First-principles data

hexagonal La-Rh-In compound LaRh₆In₄ (#187) by r²SCAN → density 9.86 g/cm³, energy above competing phases 230 meV/atom, cohesive energy 4.54 eV/atom, states at Fermi level 0.89 per eV per atom
tetragonal Ba₂ScO₃F (#107) by r²SCAN → density 5.52 g/cm³, energy above competing phases -15 meV/atom, cohesive energy 6.05 eV/atom
TlLaOSe (P21/m) by r²SCAN → density 7.11 g/cm³, energy above competing phases 32 meV/atom, cohesive energy 5.11 eV/atom
orthorhombic potassium gold oxide (K₂AuO) (#58) by r²SCAN → density 5.10 g/cm³, energy above competing phases 34 meV/atom, cohesive energy 2.91 eV/atom
monoclinic sodium manganese chloride (NaMn₂Cl₆) (#12) by r2SCAN+U → density 2.67 g/cm³, energy above competing phases 5 meV/atom
rhombohedral thulium(III) sulfide (#167) by r²SCAN → density 5.97 g/cm³, energy above competing phases 13 meV/atom; vs expt.: Tm2S3 (Ho2S3 type, P21/m): density 6.27 g/cm³
tetragonal Rh-Zn compound Rh₈Zn (#139) by r²SCAN → density 11.88 g/cm³, energy above competing phases 57 meV/atom, cohesive energy 5.02 eV/atom, states at Fermi level 1.21 per eV per atom
orthorhombic LaMnAsSe (#59) by r²SCAN → density 5.71 g/cm³, cohesive energy 4.63 eV/atom
monoclinic FeThI₅Br (#12) by r2SCAN+U → density 4.47 g/cm³, energy above competing phases 46 meV/atom
tetragonal RbPoF₅ (#107) by r²SCAN → density 2.85 g/cm³, cohesive energy 3.52 eV/atom
orthorhombic titanium(III) oxide (#70) by r²SCAN → density 4.52 g/cm³, cohesive energy 6.70 eV/atom, states at Fermi level 0.381 per eV per atom; vs expt.: Ti2O3 (R-3c): cohesive energy 6.666 eV per atom; Ti2O3 (corundum, R-3c): density 4.49 g/cm³
cubic cesium hexafluorogermanate (#225) by r²SCAN → density 4.15 g/cm³, energy above competing phases -65 meV/atom, cohesive energy 4.19 eV/atom; vs expt.: density 4.1 g/cm³ (I1_1)